[DFT-PBEsol] PtV3Hf2 (space group R-3m, #166), -0.75% axial strain in the [0001] direction: DOS within ~0.2 eV of EF = 0.818 states/eV per atom, strain energy per atom = 0.738 meV per atom, uniaxial stress (tension positive) = -1.779 GPa